{"formula": "tetragonal Ti2NiZn5", "sg": "I4/mmm", "case": "(100) slab, 3.8 Å thin film", "xc": "PBEsol+SOC", "workfunction [eV]": 4.07}
{"formula": "wurtzite indium nitride", "case": "Rh_In, 1-in-18 replacement", "xc": "HSE06 hybrid DFT", "remark": "doubtful", "theoretical largest spacing between adjacent energy levels near the Fermi level [eV]": 0.529, "measured": "undoped InN (wurtzite, P63mc): band gap = 0.7 eV (298 K, approximate)"}
{"formula": "trigonal HfZrN2", "sg": "P321", "xc": "DFT-LDA", "remark": "doubtful: it includes the strain energy of another functional's geometry", "E_form [eV per atom]": -1.84}
{"formula": "monoclinic arsenic triselenide", "sg": "C2/m", "case": "Au_As (6-fold site), 1-in-12 replacement", "xc": "r2SCAN meta-GGA", "remark": "doubtful: it includes the strain energy of another functional's geometry", "ΔE_sub [eV]": 0.32}
{"formula": "rhombohedral barium hafnium sulfide", "sg": "R-3c", "case": "neutral V_S, 30-atom supercell, referenced to the pure elements", "xc": "r2SCAN meta-GGA", "defect formation enthalpy ΔH_f [eV]": 3.84}
{"formula": "orthorhombic Cd4Zn4Se7Te", "sg": "Pmm2", "xc": "r2SCAN meta-GGA", "lattice parameter a [angstrom]": 4.199, "length of lattice vector b [angstrom]": 8.367, "cell length c [angstrom]": 12.02}
{"formula": "orthorhombic Sc3CoAg2", "sg": "Cmmm", "xc": "HSE06 hybrid DFT", "average volume per atom [Å³/atom]": 18.4}
{"formula": "tetragonal Sr2TeH2", "sg": "I4/mmm", "xc": "HSE06 hybrid DFT", "electron effective mass m* [m0]": 0.37}
{"formula": "Li2NiO3", "sg": "C2/m", "case": "(010) surface, 4.2 Å film", "xc": "PBEsol+SOC", "net spin moment [μB per atom]": 0.36}
{"formula": "MgCd3Zn2O6", "sg": "Cm", "case": "Hg substituting for Cd (site 1 of 3), 1 in 6", "xc": "RS-DDH", "theoretical largest spacing between adjacent energy levels near the Fermi level [eV]": 2.003, "theoretical HOMO-LUMO energy gap ΔE_HL [eV]": 2.003}
{"formula": "tetragonal Ca4YSe5", "sg": "I4/mmm", "case": "(110) slab, 11.6 Å thin film", "xc": "HSE06 hybrid DFT", "workfunction [eV]": 2.18}
{"formula": "monoclinic Gd2ZnO4", "sg": "C2/m", "case": "neutral V_O (site 3 of 4), supercell of 28 atoms", "xc": "r2SCAN meta-GGA", "net magnetic moment of the simulation cell (spin only) [Bohr magnetons]": 56, "highest spin magnetic moment among all atomic sites [Bohr magnetons]": 6.919}
{"formula": "Ag2Zn2InGaS6", "sg": "P1", "xc": "DFT-LDA", "E_form [eV per atom]": -0.64}
{"formula": "VW4Si10", "sg": "Fmmm", "case": "neutral W vacancy (site 2 of 2), 45-atom cell", "xc": "r2SCAN meta-GGA", "average outward relaxation of the first-neighbor shell around the defect [angstrom]": -0.055, "largest host-atom relaxation distance [angstrom]": 0.098}
{"formula": "tetragonal Nb5Te4", "sg": "I4/m", "case": "(101) slab, 6.8 Å thin film", "xc": "r2SCAN meta-GGA", "electronic DOS in a window of about ±0.2 eV centered on the Fermi energy [states/eV per atom]": 0.543}
{"formula": "tetragonal ScAl4N5", "sg": "I-4m2", "case": "neutral V_Sc, supercell of 50 atoms", "xc": "optPBE-vdW", "net magnetic moment of the simulation cell (spin only) [Bohr magnetons]": 3, "highest spin magnetic moment among all atomic sites [Bohr magnetons]": 0.417}
{"formula": "tetragonal Ni3Sb", "sg": "I4/mmm", "xc": "DFT (PBEsol)", "lowest ω_opt(Γ) (< 0 if imaginary) [cm^-1]": 100.7}
{"formula": "tetragonal copper indium telluride", "sg": "I-42d", "case": "Zr_In, 1-in-10 replacement", "xc": "r2SCAN+D3(BJ)-ATM", "theoretical HOMO-LUMO energy gap ΔE_HL [eV]": 0.220}
{"formula": "tetragonal NaLiMnBr4", "sg": "I-4", "xc": "r2SCAN meta-GGA", "bulk modulus B [GPa]": 8}
{"formula": "trigonal Ba3PbSn2O9", "sg": "P-3m1", "case": "neutral V_Sn, 30-atom supercell, referenced to the pure elements", "xc": "optB88-vdW", "remark": "doubtful: it includes the strain energy of another functional's geometry", "defect formation enthalpy ΔH_f [eV]": 11.11}
{"formula": "Ag3SiTe4", "sg": "Pmn21", "xc": "HSE06 hybrid DFT", "theoretical bandgap [eV]": 0.00}
{"formula": "hexagonal Mg4Pd2GaAl", "sg": "P-6m2", "case": "(11-20) slab, 10.9 Å thin film", "xc": "BEEF-vdW", "theoretical bandgap [eV]": 0.00}
{"formula": "hexagonal Zr3Ti3Ge2P", "sg": "P-62m", "case": "neutral B_i, 27-atom supercell, referenced to the pure elements", "xc": "r2SCAN meta-GGA", "defect formation enthalpy ΔH_f [eV]": 1.12}
{"formula": "monoclinic Ca4Mg", "sg": "Cc", "case": "neutral V_Mg, 30-atom cell, Ca-rich growth conditions", "xc": "r2SCAN+D3(BJ)", "remark": "doubtful: it includes the strain energy of another functional's geometry", "defect formation enthalpy ΔH_f [eV]": 0.68}